Calculated properties

Fe1 Mn1 Ni2 (space group No. 44), biaxial ε_∥ = -1%, (100) plane by PET-OMat-S (machine-learned potential) -> volume 10.9 Å^3/atom
tetragonal SZO (space group No. 140) by DFT (PBE) -> ρ_calc 5.317 g cm⁻³, average nearest-neighbor distance ⟨d_NN⟩ 2.208 Å, a-axis lattice constant 5.810 Å, cell length c 8.396 Å, mean distance between the zirconium site and the 6 closest atoms 2.105 Å; vs measured: density = 5.3 g/cm³ (tetragonal perovskite, 1173 K, theoretical density), a = 5.85, c = 8.295 Å (tetragonal, high-temperature form, above 900 C)
Ga6Al2TeSe7 (space group P3m1), -1% biaxial strain in the (10-10) plane by r²SCAN+D3(BJ) -> cell length c 32.15 Å, ρ_calc 4.810 g cm⁻³, average nearest-neighbor distance ⟨d_NN⟩ 2.455 Å, shortest Al–X distance (X in the first shell) 2.442 Å, maximum first-shell bond length around aluminum 2.476 Å, strain perpendicular to the (10-10) plane 0.395 %
Co1 Cu1 (space group No. 129) by DFT (PBEsol) -> total magnetic moment per atom 0.81 Bohr magnetons per atom
Ca2 In1 Li1 (space group No. 225) by MACE-MPA-0 (machine-learned potential) -> longitudinal wave speed c_L in a polycrystal 4.142 km s⁻¹, transverse wave speed c_T in a polycrystalline solid 2.506 km s⁻¹, θ_D from elastic constants 267.7 K
L12 AuPd3 by DFT (PBEsol) -> volume 15.1 Å^3/atom
Ga1 O3 Sc1 (space group No. 155) by DFT (PBEsol) -> ρ_calc 5.093 g cm⁻³, average nearest-neighbor distance ⟨d_NN⟩ 1.990 Å, a-axis lattice constant 5.141 Å, cell length c 13.90 Å, mean distance between the gallium site and the 6 closest atoms 2.023 Å
W (space group Im-3m), +1.5% biaxial strain in the (110) plane by DFT (PBE) -> ρ_calc 18.62 g cm⁻³, average nearest-neighbor distance ⟨d_NN⟩ 2.747 Å, shortest W–X distance (X in the first shell) 2.747 Å, maximum first-shell bond length around tungsten 2.798 Å, strain perpendicular to the (110) plane -1.291 %; vs measured: unstrained W (bcc, Im-3m): density = 19.3 g/cm³ (wire)
hexagonal GdH3O3, biaxial ε_∥ = -0.5%, (0001) plane by DFT (PBE) -> maximum spin magnetic moment on a single atom 6.792 μ_B, strain energy 0.281 meV per atom, direction-averaged in-plane stress σ_ip (positive for tension) -0.518 GPa
Al1 Ga3 N4 (space group No. 156) by DFT (PBE) -> E_f -0.63 eV/atom
SnWO5 (space group Pm) by DFT (PBEsol) -> a-axis lattice constant 3.795 Å, length of lattice vector b 3.777 Å, cell length c 6.730 Å, ρ_calc 6.650 g cm⁻³, average nearest-neighbor distance ⟨d_NN⟩ 1.897 Å, lattice angle β of the conventional cell 98.03 deg
Ta4Ge3C (space group Pm) by PET-OMAD-S (machine-learned potential) (remark: without LO-TO splitting) -> highest phonon wavenumber at q = 0 (without LO–TO splitting) 626 1/cm
As1 In2 P1 (space group No. 115), biaxial ε_∥ = +0.8%, (110) plane by DFT (PBEsol) -> volume 26.8 Å^3/atom
PtRu2GaAl2 (space group Cmmm), at 2.5 GPa by PBE+SOC -> density of states at the Fermi level 0.217 states/eV per atom
Al1 N3 Sc2 (space group No. 164), external pressure of 3 GPa by DFT (PBE) -> volume 10.4 Å^3/atom
Ga1 Nb1 O2 Se2, 2D sheet by HSE06@PBE -> theoretical direct band gap 1.991 eV